Calculations on the reactant complex of the gas-phase oxidative addition RhCp + SiH2Cl2 → Rh(SiH2Cl)CpCl (triplet state) with r²SCAN-D4//ωB97X-D3(BJ) (remark: not checked against measurements) yield a relative enthalpy at 298 K (vs. separated reactants) of -172.9 kJ mol⁻¹.
With r²SCAN-D4//ωB97X-D3(BJ), we obtain for Cl⁺ fragment ion production via e⁻ + SiCl3(OH) → SiCl2(OH) + Cl⁺ + 2e⁻ in the gas phase (remark: not checked against measurements) a thermodynamic threshold (T = 0 K) of 17.69 eV.
With PBE0-D3(BJ), we obtain for the gas-phase reaction TiH(OEt)3 → Ti(OEt)2 + EtOH a magnitude of the imaginary vibrational frequency at the first-order saddle point of 1115 cm-1, a Ti···H separation in the TS structure for the bond undergoing scission of 1.873 angstrom, a Ti···O separation in the TS structure for the bond undergoing scission of 1.948 angstrom and an O-H distance of the forming bond at the TS of 1.173 angstrom.
Calculations on the gas-phase reaction PH2Ph → PH + C6H6 with CCSD(T)//PBE0-D3(BJ) (remark: not checked against measurements; a structure keeps a stray imaginary mode) yield a molar enthalpy of reaction, Δ_rH_m, at 298 K of 188.9 kJ mol⁻¹.
With r²SCAN+rVV10, we obtain for TiN(100), bare before modification, with each of 1.4 N per nm² replaced by 3 Cl (0.71 nm^2 surface supercell) (remark: from a provisional projection) a pre-modification mean ICOHP of the back bonds to N that survive, at surface Ti that becomes bonded to 1 added Cl of -3.54 eV and a ⟨ICOHP⟩ of intact Ti–N backbonds, after modification, surface Ti with 1 added Cl of -3.49 eV.
With r²SCAN+rVV10 on r²SCAN geometries, we obtain for an extra Cu atom in densified amorphous SiO2 (Fermi level at mid-gap) (remark: not checked against measurements; the glass is a bond-switching model) a charge state with the lowest formation energy of 1 e.
Calculations on rhodium thermal ALD on Rh(111), metal precursor [RhCl(PF3)2]2, co-reactant N2O (doses: 10 Pa for 2 s then 100 Pa for 10 s, with 5 s purges) with a mean-field microkinetic model on RPBE//rev-vdW-DF2 (worse than guessing on published processes) (remark: this model missed its lab check; no growth of Rh; that may be false, as this functional puts deposition too far uphill) yield a net number of Rh atoms deposited per unit area per cycle at 100 °C of 0.00 atoms/nm² and a net number of Rh atoms deposited per unit area per cycle at 200 °C of 0.00 atoms/nm².
With DFT-HSE06, we obtain for self-trapped holes (a peroxide at charge +2) in amorphous In-Ga-Zn oxide (In:Ga:Zn = 3:1:2) (on atoms within a few Å of an O site at the top of the valence band, originally bonded to Ga at 1.86 Å, Zn at 1.98 Å, Zn at 2.16 Å, In at 2.21 Å, Fermi level at the conduction band minimum, against the perfect film) (remark: a learned potential made the glass; not checked against measurements, and a related check on crystals missed; a single hole may be bound too weakly; one site in one model) an energy required to form the defect in charge state +1 of 1.40 eV.
With scalar-relativistic r²SCAN, we obtain for the C–Rb pair (neutral atoms, isolated) (lowest-energy state found, separate α and β spatial orbitals) a mean-square total spin ⟨S²⟩ at a distance of 0.4 Å of 0.75, a mean-square total spin ⟨S²⟩ at a distance of 0.45 Å of 0.75, a mean-square total spin ⟨S²⟩ at a distance of 0.5 Å of 0.75, a mean-square total spin ⟨S²⟩ at a distance of 0.6 Å of 0.75, a mean-square total spin ⟨S²⟩ at a distance of 0.7 Å of 0.76 and a mean-square total spin ⟨S²⟩ at a distance of 0.8 Å of 0.75.
Calculations on a Ga atom (with a share of the trapped electrons; neighbours O at 1.89, 1.91 and 1.91 Å; nearest metal Zn at 2.71 Å; 1.69 Å from the defect) at an O vacancy (charge 0; the missing O was bonded to 1 In, 1 Ga and 2 Zn; nearest metals Ga at 1.7 Å, Zn at 1.9 Å, Zn at 2.0 Å, In at 2.9 Å and Ga at 3.2 Å) in a-In–Ga–Zn–O with cation ratio In:Ga:Zn = 4:2:3 with HSE06 ΔSCF on r²SCAN geometries (remark: not checked against measurements; a learned potential made the glass) yield an EB(Ga 2p) − ⟨EB(Ga 2p, defect-free film)⟩ of -0.15 eV.
With rev-vdW-DF2//r²SCAN+rVV10, we obtain for the etch step (*Si)GeF3 + HF(g) → *SiH + GeF4(g) (HF breaking the last Ge-Si back bond; once the site has reacted with 2 F2) on Si0.5Ge0.5(100)-2×1 capped with one F per dimer atom (reactant-state bonds at one Ge centre: r(Ge–F) = 1.70/1.74/1.75 Å, r(Ge–Si) = 2.38 Å, cell area = 1.22 nm²) (remark: not checked against measurements; one random arrangement of the alloy) an E_ads before reaction (negative = bound) of -0.27 eV, a net reaction energy including product desorption, relative to the separated reactants of 0.00 eV, a reaction energy from the separated reactants to the adsorbed products, before desorption of -0.35 eV and an energy of the desorbed gaseous product relative to its adsorbed state of 0.35 eV.
With PBE0-D3(BJ)//ωB97X-D3(BJ), we obtain for the gas-phase ion-pair formation e⁻ + CoCl2(NHMe2) → CoCl2⁻ + HNMe2⁺ + e⁻ (remark: not checked against measurements) a thermodynamic threshold (T = 0 K) of 6.94 eV.
With r²SCAN+rVV10, we obtain for a shorted capacitor of wurtzite Al0.67Sc0.33N (0001) between Cu(111) electrodes (8 cation planes thick, ordered alloy with zigzag chains of the rarer cation, fcc Cu strained to fit the film, abrupt single-domain model) (remark: this method missed its lab check; includes any change in the interface's bonding) a ΔφBn on switching P from pointing toward the electrode to pointing away from it of 0.28 eV, a ΔφBn on switching P from pointing toward the electrode to pointing away from it, scaled to the thick-film limit of 0.29 eV and a screening length λ_eff of 0.012 angstrom.
Calculations on a sodium-for-zinc substitution in GaInO4Zn (R3m, no. 160) (ordered structure, -1 charge state) with DFT-r2SCAN yield a shortest Na–O interatomic distance of 2.15 angstrom, a Na–O stretching force constant for the nearest O atom of 4.2 eV/Å², a Na–O distance (2nd to 4th nearest O atoms) of 2.20 angstrom, a Na–O stretching force constant for the 2nd to 4th nearest O atoms of 3.4 eV/Å², a Na–O distance (5th nearest O atom) of 2.43 angstrom and a Na–O stretching force constant for the 5th nearest O atom of 0.3 eV/Å².
Calculations on a Cp adlayer on Al-terminated Al3Ta(110) (cell cross-section 1.86 nm^2) with rev-vdW-DF2 yield a WF at 3.8 per nm² of 4.22 eV, a Bader net charge per adsorbed species (mean) at 3.8/nm² of -0.75 e, a WF at 4.3 per nm² of 4.35 eV, a Bader net charge per adsorbed species (mean) at 4.3/nm² of -0.74 e, a WF at 4.8 per nm² of 4.43 eV and a Bader net charge per adsorbed species (mean) at 4.8/nm² of -0.73 e.
With ωB97X-D3(BJ), we obtain for gaseous Ti(SH)2⁺ (doublet, cation of: bis(sulfanyl)titanium) a vibrational zero-point energy of 0.474 eV, a lowest harmonic wavenumber ν̃_min of 102 cm-1 and an ω_max (harmonic) of 2690 cm-1.